When zinc-blende cadmium(II) telluride (space group F-43m, no. 216) is calculated with DD-RSH-CAM with spin-orbit coupling, the computed band gap is 1.7 eV. In experiments on CdTe (F-43m), the band gap is 1.44 eV (cubic, direct).